DFT results

PbV$_2$O$_6$ [#12] by HSE06 (remark: without LO-TO splitting) => top optical phonon 1027 cm-1
NaAg$_2$InCl$_6$ [#146], -1.5% biaxial strain in the (0001) plane by r²SCAN => strain normal to the (0001) plane 2.007 %
Co$_5$Pt [#65] by r²SCAN => lowest optical phonon at the zone centre (negative if imaginary) 131.9 cm⁻¹
In$_4$N$_3$As [#156] by r²SCAN => energy of formation 0.0 eV/atom
B2 RhAl by r²SCAN => lattice constant a 2.978 Å, density 8.168 g/cm³, mean distance to the nearest neighbour 2.579 Å, shortest distance from Al to its first shell of neighbours 2.579 Å, longest distance from Al to its first shell of neighbours 2.579 Å; vs experiment: a = 2.99 Å (CsCl type), density = 8.1 g/cm³ (X-ray)
VCo$_3$Ga$_2$ [#65] by r²SCAN => density of states within about 0.4 eV of the Fermi level 0.512 states/eV per atom, spin polarisation near the Fermi level 56.47 %, highest zone-centre vibration of the computed cell 324.1 cm⁻¹, largest spin moment on one atom 1.008 μB
SrMg$_5$Sb$_4$ [#164] by PBEsol => volume 28 Å³/atom
AgZnPO$_4$ [#82], +1.6% biaxial strain in the (001) plane, other dimensions held by PBEsol => energy relative to the unstrained cell 3.184 meV/atom, mean in-plane stress, positive in tension 2.588 GPa
InGa$_2$BAs$_3$P [#8] by r2SCAN+SOC => volume 21 Å³/atom
Ca$_3$NAs [#194] by PBEsol (remark: without LO-TO splitting) => top optical phonon 627 cm-1
NaCuMgSnSe$_4$ [#82] by r²SCAN => mean electron mass 0.15 m_e
Cu$_3$Al [#139] by HSE06 => theoretical band gap 0.0 eV